First-principles data

According to ωB97M-V//ωB97X-D3(BJ), the gas-phase dissociative ionization e⁻ + Me-amd → CH3NC(CH3)N⁺ (rearranged) + CH3 + 2 e⁻ (parent molecule: the neutral radical of the N,N'-dimethylacetamidinato ligand) (remark: not checked against measurements) has a reaction threshold energy from thermochemistry at 0 K of 9.81 eV. At the r²SCAN+rVV10//rev-vdW-DF2 level, the reaction cyclo[C(C(C)(CH2))CCC(CH2)CHCH]* → cyclo[C(CC)CCC(CH2)CHCH]* + CH2* on Ru(10-15) (remark: the same calculation in rev-vdW-DF2 missed its lab check) shows a forward activation barrier from the adsorbed reactant of 1.46 eV. According to ωB97X-D3(BJ), gaseous SiH2(NHMe2)⁻ (doublet, in loosely held pieces, anion of: (dimethylamine)dihydridosilicon) (remark: the ion is at best metastable) has a minimum internuclear distance r_min(Si–H) of 1.541 angstrom and an interatomic distance d(Si-N) of 3.672 angstrom. At the GGA-PBEsol level, the band of the Si-H stretch of SiH bonded to three Si (2 modes per cell) at the reacting site before the step Si2H5* → SiH* + SiH4(g) (at two bonded surface atoms (Si-Si2H5 and Si-H)) on Si(110) covered with hydrogen except at the reacting site (1.3 nm² surface cell) (remark: not checked against measurements; rough, from few k-points) shows an infrared band strength per cell, summed over the two in-plane axes of 140 km/mol. At the r²SCAN on r²SCAN+rVV10 geometries level, an O atom (in a molecule with no bond to the surface; bonded to C; accepting 2 H bonds from O) of intact adsorbed tBuCOOH on amorphous SiO2 with 4.1 OH per nm² (coverage 0.69 per nm²) (remark: one small patch, and a learned potential made the glass; the surface is metastable, as it has a lower form) shows a ground-state partial charge on O from Bader analysis of -1.25 e, a net Bader charge of the core-ionized oxygen atom, core-hole charge included of -0.71 e and a gain in QTAIM electron population of the adsorbate due to the core hole (exaggerates the charge transfer) of 0.11. According to scalar-relativistic CCSD(T), a pair of neutral Ni atoms in vacuum (pair energy minus the sum of the isolated-atom energies, lowest state found) (remark: not checked against measurements; less sure, as one determinant describes the pair poorly) has an interatomic potential at 1.6 Å of 1.792 eV. According to ωB97M-V//ωB97X-D3(BJ), the gas-phase dissociative ionization e⁻ + CF2BrI → CFBrI + F⁺ + 2 e⁻ has a reaction threshold energy from thermochemistry at 0 K of 22.27 eV. At the optB86b-vdW on r²SCAN geometries level, substitutional tungsten on the tantalum site (W_{Ta}) in cubic tantalum carbide (TaC) in #225 (chemical-potential range limited by precipitation of the pure elements or by vacancies forming spontaneously, without other compounds as competing phases) (remark: not checked against measurements) shows a W impurity formation energy in the Ta-rich limit, referenced to bulk W of 0.96 eV and a W impurity formation energy in the C-rich limit, referenced to bulk W of 0.36 eV.